Simulation summary

| formula | symmetry | system | functional | remark | result | measured |
|---|---|---|---|---|---|---|
| Pt4Al3Ge | R3 | - | PBEsol | - | heat of formation -0.85 eV atom⁻¹ | - |
| YCoGa5 | P4/mmm, no. 123 | neutral Y vacancy (VY), pure-element reservoirs, 28-atom supercell | PET-OMat-S (machine-learned potential) | - | formation energy 2.72 eV | - |
| Cs4Te5Se | Cm, no. 8 | - | revPBE | doubtful: it includes the strain energy of another functional's geometry | formation energy referenced to the Cc phases of Cs2Te3 and Cs2Se3 16.90 meV atom⁻¹ | - |
| alpha-GeTe | - | - | r2SCAN | - | calculated widest DOS gap near the Fermi level E_F 0.420 eV; calculated energy separation between the highest filled and lowest empty states 0.420 eV | optical gap 0.8 eV (crystalline, approximate absorption edge, probably Burstein-shifted above the true gap) |
| diamond cubic Si | Fd-3m | - | AM05 | - | calculated E_g 0.53 eV | band gap 1.12 eV (adamantine, 300 K) |
| MoWP2O10 | P4mm | - | PBE | doubtful: it includes the strain energy of another functional's geometry | heat of formation -1.96 eV atom⁻¹ | - |
| (10-10)-oriented cinnabar-type CdTe surface | - | 5.2 Å slab | PBEsol | - | surface energy 0.16 J/m^2 | - |
| D022 VNi3 | - | neutral interstitial H (H_{i}), nickel-rich, 36 atoms/cell | PET-OMat-S (machine-learned potential) | - | formation energy 0.13 eV | - |
| PtPdS4 | P2/m, no. 10 | - | rev-vdW-DF2 | - | a 4.721 angstrom; unit-cell parameter b 3.585 angstrom; lattice parameter c 6.224 angstrom | - |
| InAlPSb | P3m1, no. 156 | Pb-for-In substitution (PbIn), 1-in-9 replacement | PBE | - | substitutional energy 1.13 eV | - |
| fcc Ag | - | - | SCC-DFTB (tight binding) | - | calculated E_g 0.00 eV | band gap 0 eV (a metal, no gap) |
| (11-20)-oriented CSi7 surface | P3m1, no. 156 | 9.1 Å slab | PBEsol | - | calculated smallest valence-to-conduction band gap at the same k-point 0.588 eV | - |